Calculated properties

an O vacancy with added N near the interface of amorphous Al2O3 on amorphous InGaZnO4, 5.1 Å into the amorphous Al2O3 from interface 2
functional: HSE06
remark: one site in one model; not checked against measurements
binding energy E_b referenced to an isolated N atom, positive for a bound state, with the defect charge unchanged at 0: 5.15 eV

V_O with added N near the a-SiO₂/a-InGaZnO₄ interface (model 2), z = 2.3 Å into amorphous InGaZnO₄, with z = 0 at interface 1
functional: HSE06
remark: one site in one model; the defect moves or rebonds away from this site; an unsure charge correction; a lower structure may be missing; includes a wider rearrangement of the stack; not checked against measurements
binding energy E_b referenced to an isolated N atom, positive for a bound state, with the defect charge unchanged at +2: 1.37 eV
N binding energy with E_F at the valence band edge of a-InGaZnO₄ (free-atom reference, positive = bound): 2.28 eV
E_b(N) at E_F = midgap of a-InGaZnO₄ (vs. free N atom, E_b > 0 means bound): 1.37 eV

O-deficient site (V_O) with added N close to the a-Al₂O₃/a-InGa₃Zn₂O₈ interface, z = 0.4 Å into amorphous Al₂O₃, with z = 0 at interface 2
functional: r2SCAN
remark: one site in one model; a nearby site is lower; a lower state of another sort isn't counted; not checked against measurements
binding energy E_b referenced to an isolated N atom, positive for a bound state, with the defect charge unchanged at 0: 5.31 eV

O-deficient site (V_O) with added N close to the a-Al₂O₃/a-InGaZn₄O₇ interface, z = 2.2 Å into amorphous InGaZn₄O₇, with z = 0 at interface 1
functional: HSE06
remark: one site in one model; a lower structure may be missing; includes a wider rearrangement of the stack; not checked against measurements
binding energy E_b referenced to an isolated N atom, positive for a bound state, with the defect charge unchanged at +2: 3.01 eV
E_b(N) at E_F = midgap of a-InGaZn₄O₇ (vs. free N atom, E_b > 0 means bound): 3.01 eV

an O vacancy with added N near the interface of amorphous HfO2 on amorphous InGaZn4O7, 1.8 Å into the amorphous InGaZn4O7 from interface 1
functional: HSE06
remark: one site in one model; a lower structure may be missing; not checked against measurements
energy released on binding a free N atom, with the Fermi level at the conduction-band minimum of amorphous InGaZn₄O₇: 2.90 eV

O vacancy–N complex near the amorphous Al₂O₃/bixbyite In₂O₃(001) interface, z = 0.1 Å into amorphous Al₂O₃, with z = 0 at interface 1
functional: r2SCAN
remark: one site in one model; includes a wider rearrangement of the stack; not checked against measurements
binding energy E_b referenced to an isolated N atom, positive for a bound state, with the defect charge unchanged at +1: 3.33 eV
binding energy E_b referenced to an isolated N atom, positive for a bound state, with the defect charge unchanged at 0: 3.96 eV

an O vacancy with added N near the interface of amorphous HfO2 on amorphous InGa3Zn2O8, 0.7 Å into the amorphous InGa3Zn2O8 from interface 1
functional: HISS
remark: one site in one model; a nearby site is lower; a lower state of another sort isn't counted; a lower structure may be missing; includes a wider rearrangement of the stack; not checked against measurements
binding energy E_b referenced to an isolated N atom, positive for a bound state, with the defect charge unchanged at +2: 3.05 eV
N binding energy with E_F at the valence band edge of a-InGa₃Zn₂O₈ (free-atom reference, positive = bound): 8.55 eV
E_b(N) at E_F = midgap of a-InGa₃Zn₂O₈ (vs. free N atom, E_b > 0 means bound): 4.74 eV

an O vacancy with added N near the interface of amorphous Al2O3 on amorphous In3GaZn2O8, 6.7 Å into the amorphous In3GaZn2O8 from interface 2
functional: HISS
remark: one site in one model; not checked against measurements
binding energy E_b referenced to an isolated N atom, positive for a bound state, with the defect charge unchanged at 0: 2.67 eV